Simulation summary

BaSiTe3 [P-1, #2]; r2SCAN+rVV10 and r2SCAN; wavenumber of the most intense infrared band 336 1/cm; highest infrared intensity among the vibrational modes 435 km/mol; summed IR intensity ΣI_IR 1110 km/mol; ω_LO,max 400 1/cm
BiMnSbO6 [P-31c, #163]; r2SCAN+U and PBEsol+U; wavenumber of the most intense infrared band 450 1/cm; highest infrared intensity among the vibrational modes 3547 km/mol; summed IR intensity ΣI_IR 9892 km/mol; ω_LO,max 669 1/cm
W3MoTe8 [P-6m2, #187]; r2SCAN+rVV10 and r2SCAN; wavenumber of the most intense infrared band 238 1/cm; highest infrared intensity among the vibrational modes 272 km/mol; summed IR intensity ΣI_IR 684 km/mol; ω_LO,max 293 1/cm
BaGaAsO [P63mc, #186]; r2SCAN meta-GGA; wavenumber of the most intense infrared band 296 1/cm; highest infrared intensity among the vibrational modes 896 km/mol; summed IR intensity ΣI_IR 2174 km/mol; ω_LO,max 636 1/cm